Computed values

We ran r2SCAN meta-GGA on an IrSi gate on Al2O3 (remark: a learned potential made the glass) and found that its work function of the parted electrode is 4.84 eV and its unrelaxed work of separation is 1.64 J/m². When W(110) (Im-3m) grown on CuBr(110) (F-43m) is calculated with r2SCAN+rVV10 (remark: this method failed a lab check: work of separation), the work of separation is 2.26 J/m². We ran HSE06+SOC on Zn0.625Mg0.375S0.9375Te0.0625/AlxGa1−xAs (x = 0.0625) on a (110) GaAs substrate and found that its hole barrier from the first layer into the second is -1.39 eV, its calculated first layer's gap is 2.84 eV and its calculated second layer's gap is 1.38 eV. When InxGa1−xAs (x = 0.125)/In0.5625Ga0.4375As0.5625P0.4375 on a (001) GaAs substrate is calculated with HSE06+SOC, the electron barrier from the first layer into the second is -0.0420 eV, the hole barrier from the first layer into the second is 0.103 eV, the calculated first layer's gap is 1.09 eV and the calculated second layer's gap is 1.15 eV.